Simulation summary

compound; symmetry; system; experiment; theory; remark; result
verneite (Na2Ca3Al2F14); -; -; -; HSE06 hybrid DFT; -; theoretical band gap 9.69 eV
zirconium rhodium boride ZrRh3B; Pm-3m, No. 221; -; -; r2SCAN meta-GGA; -; ΔH_f -0.80 eV/atom
neodymium molybdenum oxide Nd2Mo3O12; Pbcn, No. 60; -; Nd2Mo3O12 (tetragonal): density 5.14 g/cm³ (291 K); r2SCAN meta-GGA; -; "crystal density 3.28 g/cm3; decomposition energy (negative if stable) 45 meV atom⁻¹"
BaSi2O2N2; Pbcn; -; -; r2SCAN meta-GGA; -; ΔH_f -2.29 eV/atom
GaPO4; I-4, No. 82; spin-restricted; GaPO4 (trigonal, P3121): formation enthalpy -1413 kJ/mol; r2SCAN meta-GGA; -; ΔH_f -2.31 eV/atom
aluminum tantalum oxide AlTaO4; Cmmm, No. 65; -; -; derived from HSE06, and from the study of doping limits (r2SCAN, against HSE06's band edges); -; energy span from the hole-doping limit to the electron-doping limit 2.16 eV
B20 PtAl; P213; -; density 12.8 g/cm³ (X-ray); r2SCAN meta-GGA; -; "crystal density 12.70 g/cm3; decomposition energy (negative if stable) -82 meV atom⁻¹; cohesive energy 5.75 eV/atom; total DOS at the Fermi energy 0.14 per eV per atom"
TiVSiC; P-3m1; -; -; r2SCAN meta-GGA; -; bulk modulus K 193 GPa
zirconium titanium nitride ZrTi15N16; Im-3m, No. 229; -; -; r2SCAN meta-GGA; -; ΔH_f -1.93 eV/atom
HfTaGe; Pnma; (210) surface; -; r2SCAN meta-GGA; -; non-dissociative H2 adsorption energy with the r2SCAN functional -0.66 eV
intermetallic Ca2Pd2Ag(001); Immm, No. 71; -; -; r2SCAN meta-GGA; -; "r2SCAN-calculated adsorption energy E_ads for OH -1.96 eV; r2SCAN-calculated adsorption energy E_ads for OOH 1.22 eV; r2SCAN adsorption energy difference (OH minus OOH) -3.179 eV"
strontium nickel oxide SrNiO3; P6_322, No. 182; -; -; r2SCAN+U; -; ΔH_f -1.80 eV/atom
intermetallic Pd7Au5; P4/mmm, No. 123; spin-restricted; -; r2SCAN meta-GGA; -; "crystal density 14.99 g/cm3; cohesive energy 3.89 eV/atom; total DOS at the Fermi energy 0.82 per eV per atom"
yttrium tungsten oxide Y6WO12; R-3, No. 148; (0001) facet; -; r2SCAN+rVV10; -; specific surface energy 1.06 J/m2
calcium nickel silicide CaNi5Si3; Pnma, No. 62; -; -; r2SCAN meta-GGA; -; bulk modulus K 159 GPa
dysprosium silver telluride DyAgTe2; P-42_1m, No. 113; (001) facet; -; r2SCAN+rVV10; -; specific surface energy 0.51 J/m2
silver copper fluoride AgCuF3; P2_1/c, No. 14; (010) facet; -; r2SCAN+U+rVV10; -; specific surface energy 0.59 J/m2
Sc4SeS2; R-3m; (0001) surface; -; r2SCAN meta-GGA; on (0001), next to Sc; "r2SCAN E_act for NH3_ads dissociation 0.67 eV; r2SCAN saddle-point energy for NH3 dissociation -0.39 eV; r2SCAN dissociative adsorption energy of NH3 (adjacent fragments) -2.57 eV"
manganese vanadium oxide Mn7V5O16; P-1, No. 2; -; -; r2SCAN+U; -; "shear modulus 53 GPa; modulus of elasticity 143 GPa"
thulium tantalum oxide TmTaO4; P2/c, No. 13; -; -; r2SCAN+rVV10; 4f levels left out; theoretical band gap 4.58 eV
Cd2OS; I-42d; neutral Cd vacancy; -; r2SCAN meta-GGA; -; vacancy-induced Δμ_tot 0.00 μ_B
antifluorite Mg2Pb; -; -; -; r2SCAN meta-GGA; -; minimum anti-site pair energy 2.70 eV
C49 HfSi2; Cmcm; -; -; r2SCAN+rVV10; -; bulk modulus K 139 GPa
intermetallic WPt8(110); I4/mmm, No. 139; -; -; r2SCAN meta-GGA; on (110), next to Pt; "r2SCAN E_act for H2S_ads dissociation 0.08 eV; r2SCAN dissociative adsorption energy of H2S (adjacent fragments) -1.83 eV; r2SCAN saddle-point energy for H2S dissociation -0.753 eV"
intermetallic Hf2ZnAl3(11-20); P6_3/mmc, No. 194; -; -; r2SCAN meta-GGA; -; vacuum work function 4.30 eV
Cu2HgSnTe2S2; C2, No. 5; -; -; r2SCAN+rVV10; -; ΔH_f -0.26 eV/atom
yttrium hafnium nitride YHf3N; Pmn2_1, No. 31; -; -; r2SCAN meta-GGA; -; total magnetic moment per atom 0.00 μB per atom
yttrium indium oxide Y3InO6; Ia-3, No. 206; carriers: electrons; -; HSE06 hybrid DFT; -; "HSE06 electron effective mass along the lightest direction 0.39 m_0; largest principal electron effective mass (HSE06) 0.39 m_0; assured conduction-band density of states effective mass at the HSE06 level 0.38 m_0; HSE06 conduction-band complexity factor 1; assured N_v*K* for electrons (HSE06) 1; minimum same-k energy spacing from the lowest conduction band to the next near the conduction band minimum in HSE06 2.32 eV"
Sn3GeO8; Immm; interstitial Be; -; a hydrogen-like model (on r2SCAN's band mass); a hydrogen-like estimate; "defect donor level below the conduction band edge 0.02 eV; min(E_T − E_V, E_C − E_T) for the deepest defect level 0.08 eV"
sodium zinc platinum oxide Na2ZnPtO4; P2/m, No. 10; -; -; a calculation of effective masses (r2SCAN on HSE06's structure, without spin-orbit coupling); or more; m_h* along the heaviest direction 50 m_0
intermetallic TiIrZn(11-23); P6_3/mmc, No. 194; -; -; r2SCAN meta-GGA; -; specific surface energy 1.79 J/m2
scandium aluminum nitride ScAl7N8; Cm, No. 8; -; -; r2SCAN meta-GGA; -; cell volume per atom 10.9 Å³ per atom